Crystal & Theory & Remark & Result \\
\hline
reaction 2 NiCp2(g) + 3 [Al(CH3)2Cl]2(g) + 31/6 H2(g) → Ni2Al3(s) + 3 Al(CH3)Cl2(g) + 4 CpH(g) + 2/3 C2H4(g) + 23/3 CH4(g) & ωB97M-V with measured sublimation enthalpies and rev-vdW-DF2's formation energy of the solid & this method missed its lab check & enthalpy change of the reaction at 298 K -3.59 eV \\
Zn adatom on Nb(110) & GGA-PBEsol & the same calculation in r2SCAN+rVV10 missed its lab check on metal adatoms & Eb of the adatom relative to the free atom (negative = bound) -1.613 eV \\